{"formula": "orthorhombic Ca4N2S", "sg": "#63", "xc": "r²SCAN+rVV10", "shear elastic modulus [GPa]": 42, "Young's modulus [GPa]": 106}